First-principles data

formula, space group, system, method, remark, result
TiSi2, "Fddd, No. 70", "C randomly substituted for Si, 6.2 defects per 100 lattice sites, i.e. 9% of the Si sublattice", LDA on PBEsol geometries, -, density of states at the Fermi level 0.38 states/(eV atom)
non-crystalline In-Ga oxide of metal composition In:Ga = 1:1, -, hydroxyl's H at an O vacancy holding two H (charge +2), HSE06 on r2SCAN geometries, "such values missed their lab check, which had only other elements; a learned potential made the glass; some sites aren't minima in HSE06", size of the quadrupole coupling C_Q of ²H (mean over 4 sites) 0.244 MHz; size of the quadrupole coupling C_Q of ²H (lowest of 4 sites) 0.191 MHz; size of the quadrupole coupling C_Q of ²H (highest of 4 sites) 0.284 MHz; scatter (1σ) of the size of the quadrupole coupling C_Q of ²H (over 4 sites) 0.039 MHz
rutile TiO2 codoped with 1 N_O and 1 F_O per 16 f.u., -, "lowest arrangement found, stress-free, space group Fmm2, the ideal rutile cell's axes a ≤ b, single domain at 0 K and fixed strain", PBEsol, "the same calculation in r2SCAN+rVV10 missed its lab check; functionals disagree on how polar it is; the cell is polar, so this may be a frozen ferroelectric's response; undoped rutile TiO2 comes out much too soft", permittivity between fields of ±1 MV/cm (along c) 309; polarization induced by 1 MV/cm (along c) 27.29 μC/cm²; energy density stored at 1 MV/cm (along c) 8.89 J/cm³
cubic BAs, "F-43m, No. 216", "arsenic monovacancy (V_As), defects of charge +1, ignoring scattering from mobile carriers", r2SCAN + T-matrix and Boltzmann transport, this method missed its lab check on dopants that give free carriers; a lower structure may have been missed; this charge state may not be the stable one, lattice thermal conductivity at 300 K (1e17 defects/cm³) 1400 W/(m K); lattice thermal conductivity at 300 K (1e18 defects/cm³) 1050 W/(m K); lattice thermal conductivity at 300 K (1e19 defects/cm³) 366 W/(m K); lattice thermal conductivity at 300 K (1e20 defects/cm³) 98.1 W/(m K)
silicon (100) surface in the 2×1 reconstruction with one hydrogen atom at each end of every dimer, -, "etch step (*Si)2(*SiH)SiH + F2(g) → (*Si)(*SiH)SiHF + *SiF (F2 breaking the Si-Si back bond; biaxially strained by +2%), 1.23 nm² surface cell", HSE06-D3(BJ)//r2SCAN+rVV10, "its k-points omit Γ, so the gap may be too wide", "calculated gap of the thin slab with its surface states (before the step) 2.08 eV; highest occupied level of the slab (before the step, relative to vacuum) -5.68 eV; lowest unoccupied level of the slab (before the step, relative to vacuum) -3.60 eV; calculated gap of the thin slab with its surface states (after the step, with any gaseous product gone) 2.23 eV; highest occupied level of the slab (after the step, with any gaseous product gone, relative to vacuum) -5.98 eV; lowest unoccupied level of the slab (after the step, with any gaseous product gone, relative to vacuum) -3.75 eV"
the gas-phase reaction BMe2(tBu) → BHMe2 + Me2C=CH2, -, -, ωB97M-V//PBE0-D3(BJ), this method missed its lab check, activation enthalpy at 298 K (one step) 135.6 kJ/mol; Gibbs energy of activation at 298 K and 1 bar (one step) 145 kJ/mol; Gibbs energy of activation at 500 K and 1 bar (one step) 151 kJ/mol; Gibbs energy of activation at 700 K and 1 bar (one step) 156 kJ/mol
[1-100]-tilt symmetric grain boundary on (11-21) in hcp-Hf, -, -, LAK + Landauer transport, the same calculation in r2SCAN missed its lab check, specific resistance 1.81 fΩ m²; mean electron reflection probability 48.0 %; Landauer conductance per area 0.2646 ×10¹⁵ S/m²
beta-Si3N4, P63/m, "Cr on Si's site, charge 0, spin 1, about Cs symmetry, nucleus: Si with 4 N at 1.73 to 1.74 Å, 3.12 Å from the atom with the most spin, mean of 2 alike", PBEsol on HSE06 geometries, -, net spin on the atom (in its Voronoi cell) 0.009 electrons
wurtzite AlN doped with 41.7% Sc on the cation sites, -, "(0001)-oriented film at 0% biaxial strain, single Al28Sc20N48 special quasirandom structure", r2SCAN+rVV10, -, mean Bader charge of Al 2.49 e; mean Bader charge of Sc 1.88 e; mean Bader charge of N -2.24 e
"Ti-site co-substituted α-PbO2-type TiO2 (1 Sc + 1 Sb, 8-f.u. cell)", -, "lowest in energy of the arrangements tried, cell shape and volume relaxed", LDA, the same calculation in r2SCAN+rVV10 missed its lab check; these methods wrongly put other TiO2 phases below rutile; the α-PbO2-type cell's phonons weren't tested, energy relative to the rutile phase -25.3 meV per formula unit
low quartz (SiO2), -, "Ge_Si-As_Si complex, charge 0, spin 1/2, about C1 symmetry, nucleus: O with 1 Si at 1.63 Å and 1 As at 1.73 Å, 1.73 Å from the atom with the most spin", HSE06, this charge is never the stable one, principal ¹⁷O hyperfine value (smallest in size) -19.4 MHz; principal ¹⁷O hyperfine value (middle in size) -19.8 MHz; principal ¹⁷O hyperfine value (largest in size) -36.4 MHz; core-polarization part of the isotropic ¹⁷O hyperfine coupling 3.42 MHz
"loss of one H atom from adsorbed SiH4 to the Mo(110) surface, leaving SiH3* and H*, at a fluorine precoverage of 10.7 atoms per nm²", -, surface cell area 1.12 nm², r2SCAN+rVV10//rev-vdW-DF2, "the same calculation in rev-vdW-DF2 missed its lab check on clean surfaces' barriers; the layer has a lower arrangement that the search missed; the layer rearranges into a higher form than its reference, and a lower one may exist; the top lies below the separated reactants or products", energy of the transition state relative to the gas-phase reactant -1.67 eV
"TiN(100), starting from the clean surface, with 1.4 N per nm² each exchanged for 3 F", -, "removal of one surface atom as NF3(g), 0.71 nm² surface cell", RPBE//r2SCAN+rVV10, not checked against measurements; an upper bound, "removal energy (at the easiest site found, with any ligands taken from the surface) 13.85 eV"
bare (111) face of platinum, -, "ethanol adsorbed, 1.07 nm² supercell", transition-state theory on rev-vdW-DF2//r2SCAN+rVV10, this method missed its lab check on desorption; its electronic state is in doubt, Arrhenius activation energy of molecular desorption (250 °C) 0.55 eV; log10 of the rate constant of molecular desorption in s⁻¹ (150 °C) 9.8; log10 of the rate constant of molecular desorption in s⁻¹ (250 °C) 11.1; log10 of the rate constant of molecular desorption in s⁻¹ (350 °C) 11.9; log10 of the rate constant of molecular desorption in s⁻¹ (450 °C) 12.5
porous low-k organosilicate glass (SiCOH) with two methyl groups per three Si atoms (simulated as Si27C18O45H54), -, "reaction Si-O + H2O → Si-OH + H-O of one molecule with one Si-O bond, site selected as typical, Si–O distance 1.63 Å, first shell of 3 O and 1 C for the attacked Si and 2 Si for the leaving O, Si–O–Si = 133°", PBE0-D3(BJ) on r2SCAN+rVV10 geometries, the same calculation in r2SCAN+rVV10 missed its lab check on reaction energies; the glass is a bond-switching model, "reaction energy (from the free gas and the empty glass, negative if favourable) 0.07 eV"
cubic Y2O3, "Ia-3, No. 206", "Mg interstitial migration, path: the lowest for long-range travel, charge +2", r2SCAN, a rival form or path lies close; not checked against measurements, migration volume (positive if pressure raises the barrier) -0.3 Å³; slope of the migration barrier with tensile biaxial strain in the (001) plane (minimum over orientations) -27 meV/%; slope of the migration barrier with tensile biaxial strain in the (001) plane (maximum over orientations) 28 meV/%; slope of the migration barrier with tensile strain under uniaxial stress along [110] (minimum over orientations) -54 meV/%; slope of the migration barrier with tensile strain under uniaxial stress along [110] (maximum over orientations) 66 meV/%
[VO2F2(OH)]²⁻ dissolved in water, -, "trigonal-bipyramidal geometry, singlet state", ωB97M-V/SMD//B3LYP-D4 with no outer waters, -, lowest Wiberg bond order from V to F 0.44; highest Wiberg bond order from V to F 0.48; Wiberg bond order from V to oxo 1.67; Wiberg bond order from V to hydroxide 0.57
Au_2 cluster on the clean TiC(100) surface, -, unreacted with the surface, r2SCAN+rVV10, this method missed its lab check, energy of the heaped or upright form less the flat-lying form 0.12 eV
BiPtSe, "P213, No. 198", r2SCAN-optimized geometry, HSE06 + Boltzmann transport with a constant mean free path, the same calculation in r2SCAN missed its lab check; the mean Hall coefficient's sign depends on the scattering that is assumed, ordinary weak-field Hall coefficient at 295 K (negative if electron-like) 2.95 ×10⁻¹⁰ m³/C
nitrogen substituting for oxygen in amorphous indium gallium oxide with In:Ga = 1:5, -, "at the oxygen site whose three bonds to gallium measured 1.84, 1.90 and 1.98 Å before defect formation", DD-PBE0, "a learned potential made the glass; not checked against measurements, and a related check on crystals missed; a single hole may be bound too weakly; one site in one model", transition level below conduction band (+1/0) 1.36 eV; transition level above valence band (+1/0) 3.02 eV
clean (010) face of β-Ga2O3, -, "reaction HfCl4 → HfCl3* + Cl* (dissociative adsorption), 1.37 nm² surface cell", HSE06-D3(BJ)//r2SCAN+rVV10, not checked against measurements, "adsorption energy before reaction (negative if bound) -4.04 eV; reaction energy (from the separated reactants to the product) -4.25 eV; reaction energy (from the separated reactants to the product, at the best site found) -4.80 eV"
the gas-phase reaction Fe(dmap)2 → Fe(dmap) + dmap, -, dmap: 1-dimethylamino-2-propoxo, ωB97M(2)//PBE0-D3(BJ), not checked against measurements; the functionals disagree widely; a ground state's spin is unsure, bond dissociation enthalpy at 298 K 467.5 kJ/mol
monoclinic HfO2, "P21/c, No. 14", "N_i-H_i complex, net magnetization 0 μB (q = 0), 1 μB (q = -1)", DD-r2SCAN, "a lower electronic state was found; one charge is never the lowest (negative U); the host also self-traps holes; such barriers missed their lab check, and real ones can be far lower", classical capture barrier from the configuration-coordinate curves (hole capture at charge -1) 0.35 eV
rhombohedral YOF, -, B_F defect, DD-RSH-CAM, -, "distance from the B atom to its nearest neighbour, O (charge +4) 1.37 Å; displacement of the B atom from the lattice site (charge +4) 1.52 Å; distance from the B atom to its nearest neighbour, O (charge +2) 1.39 Å; displacement of the B atom from the lattice site (charge +2) 0.89 Å; distance from the B atom to its nearest neighbour, O (charge +1) 1.34 Å; displacement of the B atom from the lattice site (charge +1) 0.91 Å"